{"compound": "NaZn13-type LaCu₁₃", "method": "DFT-r2SCAN", "formation energy [eV per atom]": -0.08}
{"compound": "monoclinic F8 Sb1 Y1", "space_group": "#11", "method": "DFT-r2SCAN", "elastic constant (C11) [GPa]": 55.8, "elastic constant (C12) [GPa]": 28.9, "elastic constant (C13) [GPa]": 29.4, "elastic constant (C22) [GPa]": 99.6, "elastic constant (C23) [GPa]": 35.6, "elastic constant (C33) [GPa]": 87.4}
{"compound": "trigonal BaY₂Se₃ (barium yttrium selenide)", "space_group": "#164", "method": "r2SCAN+rVV10", "interband ε2 (0.5 eV)": 29, "interband ε2 (0.75 eV)": 19, "interband ε2 (1 eV)": 6.0, "interband ε2 (1.25 eV)": 3.0, "interband ε2 (1.5 eV)": 2.1, "interband ε2 (2 eV)": 1.0}
{"compound": "cubic Hf-Ti-Co-Rh compound HfTiCoRh", "space_group": "#216", "method": "DFT-r2SCAN", "absorption of a small sphere in water (400 to 700 nm) [μm²/μm³]": 13, "absorption of a small sphere in water (700 to 1350 nm) [μm²/μm³]": 6.7}